Computed values

When the ligand transfer F* + SiCl4 → Cl* + SiFCl3, which hands Cl to a top Hf atom (originally bonded to 5 F and 3 O; already with 2 Cl in place of as many F; already 2.8 Å from its original site) on fluorinated (-111) surface of monoclinic HfO2 with 18.3 F atoms per nm² (lateral cell area of 1.31 nm²) is calculated with RPBE//r²SCAN+rVV10 (remark: r2SCAN+rVV10 missed its lab check on barriers; a higher saddle may lie on the way; the barrier may be largely the molecule's release from another site; the starting surface has a lower form; the surface is metastable, as it has a lower form), the activation energy E_a, referenced to the adsorbed state is 1.03 eV, the transition-state energy vs. reactants at infinite separation is 1.84 eV, the reverse activation barrier relative to the adsorbed products is 1.50 eV and the overall barrier including desorption (largest rise from any state to a later one) is 1.84 eV.
We ran r²SCAN+rVV10 on the etch step (*O)2Si(CH3)2 + HF(g) + H2O(g) → (*O)SiF(CH3)2 + *OH + H2O(g) (HF breaking the Si-O back bond, with H2O as the proton's relay) on amorphous SiO2 with 4.1 Si-CH3 per nm² (at the Si that starts bonded to O at 1.64, O at 1.65, C at 1.84 and C at 1.85 Å, whose 1.65 Å bond breaks, 1.45 nm² cell) (remark: this method missed its lab check on barriers; a lower adsorbed state, with the proton already passed, may exist; may include the release of crowding strain; one patch of a glass that a learned potential made; one site of one small amorphous model) and found that its forward barrier from the adsorbed state is 1.25 eV.
When the reaction SnH2* → SnH* + H* (decomposition of an adsorbed fragment; the group's H moves to a surface Si atom that is two bonds from its site) bridging the two atoms of one dimer (Si and Si) on Si(001) 2×1 surface without co-adsorbates (2.36 nm² slab cell) is calculated with rev-vdW-DF2//r²SCAN+rVV10 (remark: r2SCAN+rVV10 missed its lab check on barriers; the path was followed in a higher electronic state), the E_a is 0.45 eV and the barrier for the reverse reaction is 1.09 eV.
When the reaction Cl* + H* → HCl(g) (recombinative desorption) with one atom from each of two neighbouring top atoms that aren't dimerised (GeH-Cl and SnH-H) on otherwise H-covered Ge(001)-2×1 (2.56 nm² cell) is calculated with HSE06-D3(BJ)//r²SCAN+rVV10 (remark: r2SCAN+rVV10 missed its lab check on barriers; a lower path may exist), the E_a is 1.69 eV and the E_a,rev (from adsorbed products) is 1.58 eV.
We ran rev-vdW-DF2//r²SCAN+rVV10 on the reaction O-H* + Ir(acac)3 → O-Ir(acac)2* + Hacac (first ligand exchange) on hydroxylated α-Al2O3(0001), with 15.3 bridging OH per nm² (1.37 nm² cell) (remark: r2SCAN+rVV10 missed its lab check on barriers; a higher saddle may lie on the way; crowded by its periodic images) and found that its E_a (relative to the adsorbed state) is 1.26 eV and its E_a,rev (from adsorbed products) is 0.02 eV.
When the reaction Si2H5* → SiH* + SiH4(g) (elimination from an adsorbed fragment; the group's SiH3 leaves with one of its own H atoms) at the two atoms of one dimer (Ge-Si2H5 and Ge-H) on 2×1-reconstructed Si(001), otherwise H-terminated (2.36 nm² slab cell) is calculated with ωB97M-V//r²SCAN+rVV10 with a CCSD(T) cluster correction (remark: not checked against measurements), the activation energy relative to the initial point of the path is 1.98 eV, the reverse reaction barrier measured from an intermediate is 0.06 eV and the overall energy barrier including desorption (largest rise from any state to a later one) is 2.11 eV.
We ran r²SCAN+rVV10 on the etch step (*N)3Si(NH2) + HF(g) + NH3(g) → (*N)3SiF + NH3(g) + NH3(g) (HF replacing NH2, with NH3 as the proton's relay) on (10-10) surface of β-Si3N4 terminated by NH2 (4.5 nm⁻²) and NH (4.5 nm⁻²) (periodic slab with a lateral area of 1.32 nm²) (remark: this method missed its lab check on barriers) and found that its activation barrier (from an intermediate) is 0.80 eV, its relative TS energy (separated reactants = 0) is -0.66 eV, its E_a,rev (from adsorbed products) is 1.09 eV and its overall energy barrier (largest increase from any state to a subsequent one, including desorption) is 0.80 eV.
We ran HSE06-D3(BJ)//r²SCAN+rVV10 on the reaction F* + H* → HF(g) (recombinative desorption) at an atom of a step's edge and a top atom bonded to it (C-F and Si-H) on stepped (0001) surface of 4H-SiC (bilayer step height), all other surface sites capped by H (2.62 nm² slab cell) (remark: r2SCAN+rVV10 missed its lab check on barriers) and found that its E_a is 3.40 eV and its E_a,rev (from adsorbed products) is 2.67 eV.
When the reaction Si-H + H2 → Si-H + H2 of one molecule with one Si-H bond in amorphous hydrogenated silicon carbide (a-SiC:H) containing 42 at.% hydrogen (Si40C44H60 model) (at the bond giving the lowest saddle point located) is calculated with r²SCAN+rVV10 (remark: barely checked against measurements; the glass is a bond-switching model; probably about 0.2 eV too low, to judge by coupled cluster on molecules), the E_act with respect to the molecule's most favorable state next to the bond is 2.29 eV.